Computed values

Calculations on the reaction Rh(acac)(cod)* + H* → Rh(cod)* + Hacac* on Rh(211) (Hacac: acetylacetone (enol), acac: acetylacetonate, cod: 1,5-cyclooctadiene) with harmonic transition-state theory on RPBE//rev-vdW-DF2 (remark: a lower path, on which other bonds change too, may exist; the barrier may be far too high, as the path may not begin at the reactant's lowest pose; only an estimate, as no saddle converged) yield a log10 of the forward rate constant in site⁻¹ s⁻¹ at 200 °C and unit coverages of 6.4, a log10 of the forward rate constant in site⁻¹ s⁻¹ at 300 °C and unit coverages of 7.8, a log10 of the forward rate constant in site⁻¹ s⁻¹ at 400 °C and unit coverages of 8.7 and a log10(k_rev/s⁻¹) at 300 °C, per site at unit coverages of -0.8.

Calculations on the reaction AlH3(N(CH3)3)* → AlH2(N(CH3)3)* + H* on Al-terminated Al3Ti(110) precovered with 3.6 CH3CH(CH3)O per nm² (1.4 nm² cell) with harmonic transition-state theory on r2SCAN+rVV10//rev-vdW-DF2 (remark: the same calculation in rev-vdW-DF2 missed its lab check on clean surfaces' barriers; the layer rearranges into a higher form than its reference, and a lower one may exist; may be too fast, as any rise to the separated fragments isn't counted) yield a log10 kf(200 °C) in s⁻¹ of 12.9, a log10 kf(300 °C) in s⁻¹ of 13.0, a log10 kf(400 °C) in s⁻¹ of 13.1 and a log10 γ (reaction probability per gas-phase collision with the surface, no blocking by the layer, 300 °C) of 0.0.

Calculations on the reaction Ru(CH2CHCHCH2)(PhEt)* → Ru(CH2CHCHCH2)* + PhEt* on Ru(0001) precovered with 1.3 PhEt per nm² (1.59 nm² cell, PhEt: ethylbenzene) with harmonic transition-state theory on RPBE//rev-vdW-DF2 (remark: an adsorbate's ring lies on the surface, and has nearly left its metal; an earlier saddle may be higher; may be too fast, as any rise to the separated fragments isn't counted; the reactant is unbound in this method, so this means little) yield a log10 kf(200 °C) in s⁻¹ of 12.2, a log10 kf(300 °C) in s⁻¹ of 12.3 and a log10 kf(400 °C) in s⁻¹ of 12.4.

With harmonic transition-state theory on optB88-vdW//rev-vdW-DF2, we obtain for the elementary step CH2C* + * → CH2* + C* on Ir(100) (remark: the same calculation in rev-vdW-DF2 missed its lab check on barriers) a log10 kf(200 °C) in s⁻¹ of -1.6, a log10 kf(300 °C) in s⁻¹ of 1.0, a log10 kf(400 °C) in s⁻¹ of 2.8 and a log10(k_rev/s⁻¹) at 300 °C, per site at unit coverages of -0.3.

Calculations on the reaction SiH3CH3* → CH3* + SiH3* on Si-terminated MnP-type RhSi(011) (axes b < a < c) precovered with 8.8 CH3 per nm² (1.58 nm² cell) with harmonic transition-state theory on optB88-vdW//rev-vdW-DF2 (remark: the same calculation in rev-vdW-DF2 missed its lab check on clean surfaces' barriers; the layer rearranges into a lower form than its reference; the layer has a lower arrangement that the search missed; counts from the reactant's rearranged layer; the top may be too high, as its layer is in a higher form than the reactant's; the search may have missed a lower arrangement of the layer; only an estimate, as no saddle converged) yield a log10 kf(200 °C) in s⁻¹ of -25.7, a log10 kf(300 °C) in s⁻¹ of -19.3 and a log10 kf(400 °C) in s⁻¹ of -14.8.

With harmonic transition-state theory on r2SCAN+rVV10//rev-vdW-DF2, we obtain for the reaction Zn(Me-amd)* → Zn* + Me-amd* on Co(0001) (Me-amd: N,N'-dimethylacetamidinate) (remark: the same calculation in rev-vdW-DF2 missed its lab check on barriers; the saddle has no imaginary mode on a rigid slab) a log10 kf(200 °C) in s⁻¹ of 9.8, a log10 kf(300 °C) in s⁻¹ of 10.1, a log10 kf(400 °C) in s⁻¹ of 10.3 and a log10(k_rev/s⁻¹) at 300 °C, per site at unit coverages of 7.0.

Calculations on the elementary step SiHCH3(ad) → CH3(ad) + SiH(ad) on HfSi(210) terminated by Si atoms (axis order b < c < a) with harmonic transition-state theory on optB88-vdW//rev-vdW-DF2 (remark: the same calculation in rev-vdW-DF2 missed its lab check on barriers) yield a log10 kf(200 °C) in s⁻¹ of 2.3, a log10 kf(300 °C) in s⁻¹ of 4.2, a log10 kf(400 °C) in s⁻¹ of 5.5 and a log10(k_rev/s⁻¹) at 300 °C, per site at unit coverages of 11.8.

Calculations on cleavage of SiCl4* into SiCl3* + Cl* on a C54-type TiSi2(111) slab terminated by Si and pre-covered by 10.3 Cl per nm² (1.36 nm² cell) with harmonic transition-state theory on r2SCAN+rVV10//rev-vdW-DF2 (remark: the same calculation in rev-vdW-DF2 missed its lab check on clean surfaces' barriers; the surface itself rearranges; the layer rearranges into a lower form than its reference; an adsorbed state may be short-lived; the layer has a lower arrangement that the search missed; the barrier may be too high, as the path starts above the reactants' lowest state; counts from the reactant's rearranged layer; the top may be too high, as its layer is in a higher form than the reactant's; may include a further rebuilding of the surface; the barrier may be too low, as DFT didn't follow the whole path; may be too fast, as any rise to the separated fragments isn't counted) yield a log10 kf(200 °C) in s⁻¹ of -11.8, a log10 kf(300 °C) in s⁻¹ of -7.4 and a log10 kf(400 °C) in s⁻¹ of -4.4.

Calculations on the reaction MoCp(CO)2(NO)* + O* → MoCp(CO)(NO)* + CO2* on Mo(110) precovered with 11.4 O per nm² (1.75 nm² cell) with harmonic transition-state theory on rev-vdW-DF2 (remark: this method missed its lab check on clean surfaces' barriers; the layer rearranges into a higher form than its reference, and a lower one may exist; the layer rearranges into a lower form than its reference; the layer has a lower arrangement that the search missed; may be too fast, as any rise to the separated fragments isn't counted) yield a log10 of the forward rate constant in site⁻¹ s⁻¹ at 200 °C and unit coverages of -9.7, a log10 of the forward rate constant in site⁻¹ s⁻¹ at 300 °C and unit coverages of -5.6 and a log10 of the forward rate constant in site⁻¹ s⁻¹ at 400 °C and unit coverages of -2.7.

Calculations on the reaction Si2Cl6* → 2 SiCl3* on Ni/Si-terminated NiSi(111) precovered with 1.9 Me-amd per nm² (1.54 nm² cell, Me-amd: N,N'-dimethylacetamidinate) with harmonic transition-state theory on optB88-vdW//rev-vdW-DF2 (remark: the same calculation in rev-vdW-DF2 missed its lab check on clean surfaces' barriers; the search may have missed a lower arrangement of the layer; only an estimate, as no saddle converged; may be too fast, as any rise to the separated fragments isn't counted) yield a log10 kf(200 °C) in s⁻¹ of 5.2, a log10 kf(300 °C) in s⁻¹ of 6.5, a log10 kf(400 °C) in s⁻¹ of 7.3 and a log10 γ (reaction probability per gas-phase collision with the surface, no blocking by the layer, 300 °C) of -2.9.

With harmonic transition-state theory on r2SCAN+rVV10//rev-vdW-DF2, we obtain for the reaction Al(CH3)2(Cp)* → Al(CH3)(Cp)* + CH3* on Al-terminated D023-ZrAl3(110) (remark: the same calculation in rev-vdW-DF2 missed its lab check on barriers; the saddle has no imaginary mode on a rigid slab) a log10 kf(200 °C) in s⁻¹ of 12.2, a log10 kf(300 °C) in s⁻¹ of 12.3, a log10 kf(400 °C) in s⁻¹ of 12.3, a log10(k_rev/s⁻¹) at 300 °C, per site at unit coverages of 11.3 and a log10 of the reactive uptake coefficient per gas-surface collision at T = 300 °C of 0.0.

Calculations on Ta(CH3)Cl2* + CH3* formation from Ta(CH3)2Cl2* on the (10-11) plane of ε-TaN with a terminating N layer with harmonic transition-state theory on optB88-vdW//rev-vdW-DF2 (remark: the same calculation in rev-vdW-DF2 missed its lab check on barriers; an earlier saddle may be higher) yield a log10 kf(200 °C) in s⁻¹ of 11.7, a log10 kf(300 °C) in s⁻¹ of 12.1, a log10 kf(400 °C) in s⁻¹ of 12.4 and a log10(k_rev/s⁻¹) at 300 °C, per site at unit coverages of 4.0.